r2SCAN+rVV10 predicts that CdMg2S2Se [Cmc2_1] has a ΔE(VB1–VB2) of 0.00 eV.
r2SCAN predicts that Au3BaCsH6 [R3] has a ΔE(VB1–VB2) of 0.00 eV.
r2SCAN gives YAgS2 [I41md] a ΔE(VB1–VB2) of 0.00 eV.
r2SCAN+rVV10 predicts that C11H6Li2N6O [Ima2] has a ΔE(VB1–VB2) of 0.00 eV.
r2SCAN+rVV10 gives As2BaCaCd [Cmc2_1] a ΔE(VB1–VB2) of 0.00 eV.
r2SCAN gives La3NbO4S3 [Pna2_1] a ΔE(VB1–VB2) of 0.00 eV.
r2SCAN+rVV10 gives Ag2Br8CePb [P-1] a ΔE(VB1–VB2) of 0.22 eV.
r2SCAN+rVV10 predicts that ordered In0.5Ga0.5Te0.5Se0.5 [P3m1] has a ΔE(VB1–VB2) of 0.23 eV.
r2SCAN predicts that B6O18Pb8Zn [R-3] has a ΔE(VB1–VB2) of 0.03 eV.
r2SCAN gives CsF4MgRb [I4mm] a ΔE(VB1–VB2) of 0.00 eV.
r2SCAN+rVV10 predicts that C16H15N3O2 [Cc] has a ΔE(VB1–VB2) of 0.00 eV.
r2SCAN+rVV10 predicts that C14H24F4N4Ti [P-1] has a ΔE(VB1–VB2) of 0.15 eV.
r2SCAN predicts that K2Nb2O7Ra [I4/mmm] has a ΔE(VB1–VB2) of 0.00 eV.
r2SCAN gives GaLiO4Si [Pna2_1] a ΔE(VB1–VB2) of 0.00 eV.
r2SCAN+rVV10 predicts that Ba3Cl8Pb [I4/mmm] has a ΔE(VB1–VB2) of 0.18 eV.
r2SCAN+rVV10 predicts that C19H13N3 [P-1] has a ΔE(VB1–VB2) of 0.20 eV.
r2SCAN+rVV10 gives ordered Mg0.25Hg0.75Te [I-42m] a ΔE(VB1–VB2) of 0.00 eV.
r2SCAN gives FeMoSn [F-43m] a ΔE(VB1–VB2) of 0.00 eV.
r2SCAN+rVV10 predicts that LaTb2Te6Tl3 [C2/m] has a ΔE(VB1–VB2) of 0.88 eV.
r2SCAN predicts that BaF7NaZr [Pnma] has a ΔE(VB1–VB2) of 0.00 eV.
r2SCAN predicts that N2SZr2 [P-3m1] has a ΔE(VB1–VB2) of 0.91 eV.
r2SCAN predicts that B2BaO6Te [R-3] has a ΔE(VB1–VB2) of 1.61 eV.
r2SCAN predicts that NaAgMgF4 [Imma] has a ΔE(VB1–VB2) of 0.08 eV.
r2SCAN+rVV10 predicts that BrSe2Tl5 [I4/mcm] has a ΔE(VB1–VB2) of 0.15 eV.